DFT results

Calculations on GeScSe₃Tl (P2₁/m, #11) with r2SCAN+rVV10 shifted to the HSE06 gap yield a refractive index at 589 nm (at 52° from a) of 3.35, a refractive index at 589 nm (at 34° from c) of 3.38 and a refractive index at 589 nm (along b) of 3.95.